Calculated properties

According to DFT (r2SCAN), an O atom (bonded to 1 In, 1 Ga and 1 Zn; 2.85 Å from the defect) at an O vacancy holding two H (charge +2; as one H on metal and a hydroxyl; the missing O was bonded to 1 In, 1 Ga and 1 Zn; nearest metals In at 2.0 Å, Ga at 2.0 Å, Zn at 2.5 Å, Zn at 2.9 Å and Ga at 2.9 Å) in amorphous InGaZnO4 (cooled at 3 K/ps) (remark: such values missed their lab check; a learned potential made the glass) has a ¹⁷O C_Q of 5.29 MHz and a quadrupolar asymmetry of 0.38.